Calculated properties

DD-PBE0 on r2SCAN geometries predicts that one excess Ta atom in hydrogenated a-SiCN at 39 at.% H (+3 charge state, Fermi level at the middle of the gap, averaged over supercells using the most stable site in each) (remark: not checked against measurements; the glass is a bond-switching model; an electronic state is unsure; the glass settled further in some cells) has an E_sol (ref. free Ta atom) of -1.98 eV.
HSE06 ΔSCF on r2SCAN geometries gives a Zn atom (neighbours O at 1.90, 1.96 and 2.00 Å; H at 1.67 Å; nearest metal Zn at 3.01 Å; 1.67 Å from the defect) at interstitial H (charge -1; as H on metal; nearest metals Zn at 1.7 Å, Zn at 1.8 Å, Zn at 2.7 Å, Zn at 3.0 Å and Zn at 3.3 Å) in gallium zinc oxide (amorphous, 1 Ga per 2 Zn) (remark: not checked against measurements; a learned potential made the glass; usually not the lowest form at this charge; includes a lasting rearrangement of the glass; without the cell's charged background, about 0.2 eV higher per unit of positive charge) a zinc 2p core-level binding energy minus its mean value in the film without defects of -0.44 eV.
PBEsol gives (Sc, Cl) co-doped anatase TiO₂ (1 Sc_Ti + 1 Cl_O in 16 f.u.) (most stable configuration found, fully relaxed, Pm symmetry, ideal anatase axes, a ≤ b) (remark: not checked against measurements; includes local shifts around the defects) an average polar displacement of Ti along a of 0.042 Å, a b component of the average Ti polar displacement of 0.000 Å and an average polar displacement of Ti along c of 0.005 Å.
r2SCAN+rVV10 predicts that the reaction In-O-H* + InMe3 → In-O-InMe2* + CH4 (next cycle's ligand exchange; following O-H* + InMe3 → O-InMe2* + CH4 and then O-InMe2* + H2O → O-InMe(OH)* + CH4 and then O-InMe(OH)* + H2O → O-In(OH)2* + CH4; the grafted In is bonded to one O and one OH of the surface) on SiO₂(101) (α-cristobalite, 4.9 single silanols/nm²) (simulation cell of area 1.63 nm²) (remark: other bonds change too; the reference surface relaxed to a lower form; the starting fragment isn't quite the equation's) has an E_HOMO (slab, vs. vacuum, after reaction, any gas product removed) of -6.54 eV, a lowest unoccupied orbital energy of the slab on the vacuum scale after the step, once any gaseous product has left of -2.55 eV and a Δμ_z per cell (z outward, surface after the step minus surface before, any gaseous product removed) of 0.21 e Å.
RPBE on r2SCAN+rVV10 geometries gives a shorted capacitor of polar (Pca21) Hf0.5Zr0.5O2 (001) between N-ended TiN(111) electrodes (8 cation planes thick, ordered alloy, rock-salt TiN strained to fit the film, abrupt single-domain model, polarization counted from cubic fluorite, with 1/2 O removed for each outermost cation at its top interface, polarized away from the top interface) (remark: not checked against measurements) an E_z in the film (+z along the out-of-plane polarization) of 10.2 MV/cm.
PBEsol ΔSCF on r2SCAN+rVV10 geometries predicts that an N atom (in C7H18NSi, which has no bond to the surface; bonded to H, 2 C and Si; donating an H bond to O) of reacted trimethyl(pyrrolidino)silane (turned into C7H18NSi (with H from the slab, with no bond to the surface)) on hydroxylated anatase TiO₂(001) surface (4.7 terminal OH/nm²) (surface coverage 0.78 nm⁻²) (remark: not checked against measurements; the real surface's full reconstruction is left out; other products may be lower) has a core-level N 1s binding-energy shift (relative to N bonded to 2 C and Si in gaseous SiMe3(NC4H8)) of 2.86 eV.
ωB97X-D3(BJ) predicts that the reactant complex (RC) for the ligand-exchange reaction Sn(CH₃)₄ + AlCl₃ → Sn(CH₃)₃Cl + Al(CH₃)Cl₂ in the gas phase (multiplicity = 1) has an Al-C bond distance (bond that forms during the reaction) of 2.25 Å and an Al–C Mayer BO (bond made in the reaction) of 0.47.
HSE06 gives an iron-on-silicon substitution in 3C-SiC (F4̄3m) (3C polytype, charge -1, spin 5/2, about Td symmetry, nucleus: C with 4 Si at 1.87 to 1.89 Å, 4.77 Å from the atom with the most spin, mean of 12 alike) a smallest-magnitude principal component of the carbon-13 HFC tensor of 1.61 MHz, an A(¹³C) principal value (second largest in magnitude) of 1.64 MHz, a principal ¹³C hyperfine coupling constant of largest magnitude of 2.88 MHz and a core spin-polarisation contribution to the ¹³C Fermi contact term of -0.26 MHz.
r2SCAN on r2SCAN+rVV10 geometries gives an O atom (in OH; bonded to H, and to 3 W of the surface) of the adsorbed product of the step H2O → OH* + H* (H2O dissociates at a bond to H) on W(110), with half a layer of O in threefold hollows (2×1) (coverage 0.88 per nm²) (remark: the product may have lower forms) an initial-state Bader charge of O (no core hole) of -1.28 e, a Bader atomic charge q(O) in the core-hole final state, hole charge counted of -0.89 e and a change in adsorbate Bader electron population from the ground state to the core-hole state (overestimates electron transfer) of 0.45.
harmonic transition-state theory on r2SCAN+rVV10//rev-vdW-DF2 gives the surface reaction Al(CH₃)₃(ads) → Al(CH₃)₂(ads) + CH₃(ads) on Rh(211) at an initial CH₃ coverage of 7.5 nm⁻² (A = 1.07 nm²) (remark: the same calculation in rev-vdW-DF2 missed its lab check on clean surfaces' barriers; the layer rearranges into a higher form than its reference, and a lower one may exist; the slab's lower magnetic state isn't used; may be too fast, as any rise to the separated fragments isn't counted) a log10 of the reactive sticking probability at 300 °C, assuming no blocking by the layer of -9.1.
r2SCAN+rVV10//rev-vdW-DF2 gives CH₃C(CH₃)NH* → CH₃C(CH₃)N* + H* on the Al-terminated Ni₂Al₃(101̄1) surface (remark: not checked against measurements) a reaction energy with each species adsorbed separately of -0.18 eV.
harmonic transition-state theory on RPBE//rev-vdW-DF2 gives the splitting of surface-bound SiHCl₃ into adsorbed SiCl₃ and one hydrogen adatom on the silicon-terminated (101̄2) face of NbSi₂ precovered with 16.3 fluorine atoms per square nanometer (A = 1.53 nm²) (remark: the layer has a lower arrangement that the search missed; the barrier may be too high, as the path starts above the reactants' lowest state; the surface itself rearranges; the layer rearranges into a higher form than its reference, and a lower one may exist; may include a further rebuilding of the surface; may be too fast, as any rise to the separated fragments isn't counted) a log10 of the reactive sticking probability at 300 °C, assuming no blocking by the layer of -47.1.
r2SCAN gives Zn2SnO4 (P4122) with Cl on 1.56% of the O sites (7.7×10²⁰ cm⁻³) (periodic array of neutral dopants, site beside 3 Zn and 1 Sn, at the undoped r2SCAN lattice, no spin-orbit coupling) (remark: not checked against measurements) a dopant-induced VB edge shift (host-core reference) of -0.025 eV, a spectral weight P_Km(k) of the valence band edge state of 96 %, a Cl share of the VB edge of 0.2 %, a shift of the conduction band minimum on doping, referenced to the host atomic cores of -0.008 eV, an unfolded weight at the conduction band edge E_c of 99 % and a Cl character at the bottom of the conduction band of 0.8 %.
BEEF-vdW on rev-vdW-DF2 geometries predicts that an ordered monolayer of the thiol C6H6S (R-SH → RS* + ½ H2, R = phenyl) on bare WC(0001), ending in W (packing density 3.9 molecules/nm², 2 per supercell) (remark: not checked against measurements; a ring has leant over, and binds through its carbons) has an average reaction energy per adsorbate (uncoated surface and gas as reference, negative = favourable) of -2.25 eV.
DD-r2SCAN gives a tellurium-on-oxygen substitution in sapphire (Al₂O₃) (total spin moment of 1 μB in the +3 charge state and 0 μB in the +2 charge state, with a metastable structure in the +2 charge state) (remark: one charge is never the lowest (negative U); such values missed their lab check) an E(q = +3, R_eq of q = +2) − E(q = +3, R_eq of q = +3) of 1.64 eV, a Huang–Rhys factor S for relaxation in charge state +3 from the geometry of charge state +2 of 40, an effective phonon energy ħΩ in charge state +3, along the +3/+2 configuration coordinate of 34 meV, an E(q = +2, R_eq of q = +3) − E(q = +2, R_eq of q = +2) of 1.65 eV, a Huang–Rhys factor S for relaxation in charge state +2 from the geometry of charge state +3 of 45 and an effective phonon energy ħΩ in charge state +2, along the +3/+2 configuration coordinate of 30 meV.
r2SCAN gives a Zn atom (bonded to 4 O; 3.40 Å from the defect) at an O vacancy (charge +2; the missing O was bonded to 2 Ga and 1 Zn; nearest metals Zn at 1.8 Å, Ga at 2.0 Å, Ga at 2.4 Å, Ga at 3.0 Å and Zn at 3.2 Å) in gallium zinc oxide (amorphous, 1 Ga per 1 Zn) (remark: such values missed their lab check; a learned potential made the glass) an electric quadrupole interaction constant C_Q(⁶⁷Zn) of 22.8 MHz and an asymmetry parameter η of the electric field gradient tensor of 0.52.